Calculated properties

According to r²SCAN, PdRhSr2N in P4/mmm, #123 has an interband ε2 (0.5 eV) of 26, an interband ε2 (0.75 eV) of 25, an interband ε2 (1 eV) of 22, an interband ε2 (1.25 eV) of 15, an interband ε2 (1.5 eV) of 12 and an interband ε2 (2 eV) of 13.
At the r²SCAN level, AuCoLa2 in R-3m, #166 shows an interband ε2 (0.5 eV) of 58, an interband ε2 (0.75 eV) of 32, an interband ε2 (1 eV) of 28, an interband ε2 (1.25 eV) of 40, an interband ε2 (1.5 eV) of 36 and an interband ε2 (2 eV) of 24.
According to r²SCAN, PdRhCr4 in F-43m, #216 has an interband ε2 (3 eV) of 20 and an interband ε2 (5 eV) of 11.
At the r²SCAN level, Sn5Ba4Ge2 in P2/m, #10 shows an interband ε2 (0.5 eV) of 45, an interband ε2 (0.75 eV) of 39, an interband ε2 (1 eV) of 27, an interband ε2 (1.25 eV) of 20, an interband ε2 (1.5 eV) of 19 and an interband ε2 (2 eV) of 15.
At the r²SCAN level, AlMgY2 in Fm-3m, #225 shows an interband ε2 (0.5 eV) of 0.41, an interband ε2 (0.75 eV) of 30, an interband ε2 (1 eV) of 18, an interband ε2 (1.25 eV) of 26, an interband ε2 (1.5 eV) of 30 and an interband ε2 (2 eV) of 26.
According to r²SCAN, Nb12Sn3Te in Pmmm has an interband ε2 (3 eV) of 22 and an interband ε2 (5 eV) of 9.3.
At the r²SCAN level, NbTa4Ti in P-3m1, #164 shows an interband ε2 (0.5 eV) of 129, an interband ε2 (0.75 eV) of 47, an interband ε2 (1 eV) of 25, an interband ε2 (1.25 eV) of 15, an interband ε2 (1.5 eV) of 11 and an interband ε2 (2 eV) of 7.6.
According to r²SCAN, Al3Ru2 in I4/mmm, #139 has an interband ε2 (0.5 eV) of 15, an interband ε2 (0.75 eV) of 11, an interband ε2 (1 eV) of 3.1, an interband ε2 (1.25 eV) of 8.2, an interband ε2 (1.5 eV) of 11 and an interband ε2 (2 eV) of 13.
At the r²SCAN level, Y2Mg2Cu15 in R-3m shows an interband ε2 (3 eV) of 7.8 and an interband ε2 (5 eV) of 5.3.
According to r2SCAN+rVV10, Bi2In6Ba in P4/mmm, #123 has an interband ε2 (3 eV) of 12 and an interband ε2 (5 eV) of 2.8.
At the r²SCAN level, Sn3CuSr in I4mm, #107 shows an interband ε2 (3 eV) of 18 and an interband ε2 (5 eV) of 5.7.
According to r²SCAN, RuMg3Sc4 in P4/mmm, #123 has an interband ε2 (0.5 eV) of 68, an interband ε2 (0.75 eV) of 50, an interband ε2 (1 eV) of 30, an interband ε2 (1.25 eV) of 23, an interband ε2 (1.5 eV) of 20 and an interband ε2 (2 eV) of 15.
According to r²SCAN, Ba8Au2In3 in Cmmm has an interband ε2 (0.5 eV) of 53, an interband ε2 (0.75 eV) of 35, an interband ε2 (1 eV) of 22, an interband ε2 (1.25 eV) of 17, an interband ε2 (1.5 eV) of 16 and an interband ε2 (2 eV) of 12.
At the r²SCAN level, K4Pa3SnO12 in Im-3m shows an interband ε2 (0.5 eV) of 2.7, an interband ε2 (0.75 eV) of 0.74, an interband ε2 (1 eV) of 0.62, an interband ε2 (1.25 eV) of 0.75, an interband ε2 (1.5 eV) of 0.62 and an interband ε2 (2 eV) of 0.35.
According to r²SCAN, Y2RhZn3 in Cm has an interband ε2 (0.5 eV) of 102, an interband ε2 (0.75 eV) of 61, an interband ε2 (1 eV) of 46, an interband ε2 (1.25 eV) of 30, an interband ε2 (1.5 eV) of 26 and an interband ε2 (2 eV) of 16.
At the r²SCAN level, Ag2Mg5Ca in Immm, #71 shows an interband ε2 (3 eV) of 4.0 and an interband ε2 (5 eV) of 1.3.
At the r2SCAN+rVV10 level, Ba4PAt3 in Cmmm shows an interband ε2 (0.5 eV) of 20, an interband ε2 (0.75 eV) of 10, an interband ε2 (1 eV) of 5.4, an interband ε2 (1.25 eV) of 3.1, an interband ε2 (1.5 eV) of 1.9 and an interband ε2 (2 eV) of 1.0.
According to r²SCAN, Pt2VMg in P4/mmm, #123 has an interband ε2 (3 eV) of 15 and an interband ε2 (5 eV) of 8.8.
At the r²SCAN level, Pd8Bi2P in Immm shows an interband ε2 (3 eV) of 11 and an interband ε2 (5 eV) of 7.2.
At the r²SCAN level, AlPd5Sb in P4/mmm, #123 shows an interband ε2 (3 eV) of 10 and an interband ε2 (5 eV) of 5.4.
According to r²SCAN, Mo4Ta5 in P-3m1, #164 has an interband ε2 (3 eV) of 20 and an interband ε2 (5 eV) of 18.
At the r²SCAN level, Zn4NiMg5 in P4/mmm, #123 shows an interband ε2 (3 eV) of 8.4 and an interband ε2 (5 eV) of 2.1.
At the r2SCAN+rVV10 level, SnPdBa2 in R3m, #160 shows an interband ε2 (3 eV) of 4.8 and an interband ε2 (5 eV) of 3.5.
According to r²SCAN, In6PdY in P4/mmm, #123 has an interband ε2 (3 eV) of 14 and an interband ε2 (5 eV) of 4.4.